Computed values

compound; space group; system; theory; remark; result
short-circuited TiN(111)/AlN(0001)/TiN(111) capacitor with a wurtzite film and Ti-terminated electrodes; -; 8 cation planes thick, rock-salt TiN strained to fit the film, abrupt single-domain model, with 1 N added for each outermost cation at its top interface, polarized toward the top interface; r²SCAN+rVV10; not checked against measurements; out-of-plane polarization at the film center normalized to the bulk value 102 %
bulk BP (F-43m) in which 1.56% of the phosphorus sites are occupied by silicon (impurity density 6.7×10²⁰ cm⁻³); -; periodic dopants in charge state q = 0, undoped lattice parameters from r2SCAN, w/o SOC; r2SCAN; not checked against measurements; "EV − EF 0.217 eV; E_CBM − EF 1.557 eV"
the reactant complex of the gas-phase protolysis InF3 + CH3SH → In(CH3S)F2 + HF; -; singlet; ωB97X-D3(BJ); -; "In–F distance (bond broken in the reaction) 1.96 Å; bond order (Mayer) of the In–F bond broken on going from reactants to products 0.80; H–S distance (bond broken in the reaction) 1.34 Å; bond order (Mayer) of the H–S bond broken on going from reactants to products 0.94; In-S bond distance (bond that forms during the reaction) 2.58 Å; Mayer bond order (MBO) of the In–S bond created during the reaction 0.49"
reaction HfCp2* + H* → Hf(Cp)* + CpH* on Hf/N-terminated HfN(100); -; -; optB88-vdW//rev-vdW-DF2; this method puts whole depositions too far uphill; reaction energy E_rxn, non-interacting separate adsorbates 0.79 eV
a-InZnO (In:Zn = 2:1); -; "H atom (neighbours In at 1.90 Å (which has 3 O), In at 2.00 Å (5 O); nearest O at 2.80 and 2.85 Å) at an O vacancy holding one H (charge 0; as H on metal; the missing O was bonded to 3 In; nearest metals In at 1.8 Å, In at 2.3 Å, In at 2.3 Å, Zn at 3.1 Å and In at 3.5 Å)"; HSE06 on r²SCAN geometries; "not checked against measurements; a learned potential made the glass; it may ionize in a larger cell; this form is never the stable one in HSE06"; "¹H isotropic hyperfine parameter a 215 MHz; smallest-magnitude principal value of the ¹H hyperfine tensor 210 MHz; middle eigenvalue of the ¹H hyperfine matrix (ordered by magnitude) 211 MHz; ¹H A-tensor principal value (largest by absolute value) 224 MHz"
Si(110):H, one H on each top Si atom, after substituting I for 4.8 H per nm²; -; 1.25 nm² surface cell; r²SCAN+rVV10; from a provisional projection; "mean I-Si ICOHP for added I bonded to 1 Si -5.25 eV; mean ICOBI per I–Si bond, added I with 1 Si neighbours 0.93"
low quartz (silica); -; H(i)-V(O) complex, total magnetic moment 0 μB for q = +3 and 1 μB for q = +2; r2SCAN; "one charge is never the lowest (negative U); the pair isn't bound at some charges; an unsure charge correction; from an extrapolated curve; such barriers missed their lab check, and real ones can be far lower"; "Marcus-theory energy barrier to electron capture, initial charge +3 0.49 eV; ΔEb for h⁺ capture (Marcus), initial charge state +2 0.00 eV"
clean GaP (110); -; reaction N (adatom) + P (top layer) → N (top layer) + P (adatom) (incorporation of an adatom), 1.25 nm² surface cell; r²SCAN+rVV10; -; net Bader charge of the N adatom -1.58 e
Hf0.5Zr0.5O2:Ho (12.5 cat%) in the monoclinic P21/c phase with compensating V_O on 3.12% of sites; -; unstressed, disorder represented by a single Hf14Zr14Ho4O62 quasirandom cell; r²SCAN+rVV10; -; "effective CN of O 3.4; average bond length of O 2.140 Å"
aluminum nitride; -; Sc(Al)-Li(Al) complex, +1 charge state, S = 3/2, symmetry close to Cs; r²SCAN on HSE06 geometries; -; "summed spin population Σρ(Al) 0.00 electrons; summed spin population Σρ(Li) 0.11 electrons; summed spin population Σρ(N) 2.89 electrons; summed spin population Σρ(Sc) 0.00 electrons"
the reaction Zr(CH3O)(MeCp)2(CH3)(g) + 2 SiH4(g) → ZrSi2(s) + MeCpH(g) + cyclo[C(CH2)CHCHCHCH](g) + 1/2 C2H4(g) + HCHO(g) + 5 H2(g); -; MeCpH: 1-methylcyclopentadiene; optB88-vdW//rev-vdW-DF2; this method missed its lab check, putting depositions too far uphill; "electronic reaction energy ΔEr 4.59 eV; reaction free energy at 200 °C with each gas at 1 bar 0.71 eV; reaction free energy at 300 °C with each gas at 1 bar 0.01 eV; reaction free energy at 400 °C with each gas at 1 bar -0.69 eV"
C2H6* → C2H5* + H* on the Al-terminated NiAl(100) surface; -; -; rev-vdW-DF2; not checked against measurements; reaction energy E_rxn, non-interacting separate adsorbates -0.63 eV
α-quartz germanium dioxide; -; Y(Ge)-F(O) complex, charge +1, spin 1/2, about C1 symmetry, nucleus: F with 1 Ge at 1.82 Å and 1 Y at 2.19 Å, part of the defect, 2.94 Å from the atom with the most spin; HSE06; in a test radical the isotropic part was over 25% off the all-electron value; "smallest-magnitude principal value of the ¹⁹F hyperfine tensor 0.06 MHz; principal fluorine-19 hyperfine coupling of intermediate magnitude -6.16 MHz; largest-magnitude ¹⁹F HFC tensor principal component -6.75 MHz; core-polarisation correction to a_iso(¹⁹F) 0.14 MHz"
clean bixbyite Y2O3(111); -; reaction YCl3* + pyridine(g) → YCl3(py)* (py = pyridine) at a top Y atom (originally bonded to 5 O), 1.94 nm² surface cell; HSE06-D3(BJ)//r²SCAN+rVV10; "not checked against measurements; a state may be metastable"; ΔE_rxn for the ligand-uptake step -0.42 eV
gas-phase dissociative electron attachment e⁻ + Zr(OMe)3(OSiMe3) → Zr(OMe)2(OSiMe3) + OCH3⁻; -; -; ωB97M-V//ωB97X-D3(BJ); not checked against measurements; thermochemical onset at 0 K 3.40 eV
nickel disilicide; Fm-3m; bound H–vacancy pair, with the vacancy on the Ni site,, H coordination: 2 Si, incl. E_f(V_Ni) vs. elemental Ni, H source: H2 gas; r²SCAN+rVV10 on rescaled r²SCAN geometries; not checked against measurements; "E_sol (no ZPE) 3.47 eV; ZPE-corrected solution energy (ZPE from r2SCAN) 3.50 eV"
amorphous In-Ga-Zn oxide (In:Ga:Zn = 5:1:3); -; H on metal at an O vacancy holding two H (charge +2); HSE06 on r²SCAN geometries; "such values missed their lab check, which had only other elements; a learned potential made the glass; some sites include a lasting rearrangement of the glass"; "²H C_Q magnitude (mean of 6 sites) 0.053 MHz; lower end of the range of ²H C_Q magnitudes at 6 sites 0.045 MHz; max. absolute ²H QCC (C_Q, 6 sites) 0.066 MHz; ²H NQCC (C_Q) magnitude scatter (1σ, N = 6 sites) 0.009 MHz"
HZO; Pc; Sc(Hf)-Sc(Hf) complex, polar orthorhombic phase, Hf and Zr in alternate (001) planes, charge 0, atom: Sc with 7 O at 2.02 to 2.26 Å, part of the defect; r2SCAN; -; Sc Bader charge q (ground state) 2.08 e
hydroxylated monoclinic HfO2(-111) (2.3 terminal and 2.3 bridging OH per nm²) with OH replaced by F at 3.1 per nm²; -; recoil ejection of HfF from the surface, E_recoil = 22.6 eV applied to HfF as a whole, directed along the outward surface normal, 5 Hf-O and 1 Hf-F surface bonds, Hf 1.85 Å below the topmost atom, 1.31 nm² cell, 0 K, single trajectory; r²SCAN molecular dynamics; may be off, as the trajectory didn't conserve energy well; "HfF2O desorption angle, measured from the normal as it comes clear 39 °; lateral center-of-mass kinetic energy of HfF2O upon detachment from the surface 0.95 eV; ro-vibrational KE of HfF2O upon detachment from the surface 0.89 eV; substrate kinetic energy as HfF2O escapes from the surface 3.33 eV; Δr_max of the slab atoms as the ejected HfF2O comes clear 2.71 Å"
gallium arsenide; -; S(As)-Cu(Ga) complex, charge state -1, C_3v symmetry; HSE06 at r²SCAN's lattice; -; d(S–Cu) at the defect (64-atom host supercell, 1 k-point) 2.385 Å
In-Ga-Zn oxide (amorphous, 2:1:3 metal atomic ratio); -; "O atom (of a hydroxyl; neighbours Zn at 2.01 Å (which has 4 O), Zn at 2.05 Å (4 O), In at 2.42 Å (5 O); H at 0.997 Å; 1.0 Å from the defect) at an O vacancy holding two H (charge +2; as one H on metal and a hydroxyl; the missing O was bonded to 2 In and 2 Zn; nearest metals In at 2.1 Å, In at 2.2 Å, Zn at 2.6 Å, Zn at 3.1 Å and Zn at 3.2 Å)"; HSE06 ΔSCF on r²SCAN geometries; "a learned potential made the glass; without the cell's charged background, about 0.2 eV higher per unit of positive charge"; oxygen 1s core-level binding energy minus its mean value in the film without defects 1.71 eV
monoclinic zirconia; P21/c; V(O)-Ca(Zr) complex, charge +1, spin 1/2, on the O site with 3 Zr at a mean 2.09 Å, about C1 symmetry, nucleus: Zr with 7 O at 2.05 to 2.25 Å, 2.25 Å from the atom with the most spin; DD-PBE0 on HSE06 geometries; "this charge is never the stable one; the isotropic part lacks core polarization"; ⁹¹Zr anisotropic hyperfine coupling constant b (A∥ = a + 2b) 0.43 MHz
a C vacancy near the interface of SiO2 on the polar faces of 4H-SiC (model 3); -; 3.2 Å into the 4H-SiC from interface 2, the C face, (000-1), of 4H-SiC against SiO2, at a site bonded to 4 Si, Fermi level at the VBM of 4H-SiC, against graphite; HISS; "one site in one model; not checked against measurements"; formation energy of the +2 charge state 1.63 eV
A-lanthanum oxide; -; Si(La)-N(O) complex, charge +3, spin 1/2, on the O site with 4 La at a mean 2.39 Å, about C1 symmetry, nucleus: La with 6 O at 2.30 to 2.71 Å and 1 N at 2.71 Å, 2.71 Å from the atom with the most spin; HSE06; the isotropic part lacks core polarization; "¹³⁹La isotropic hyperfine coupling constant -9.40 MHz; anisotropic ¹³⁹La hyperfine coupling constant b (A∥ = a + 2b) 2.79 MHz"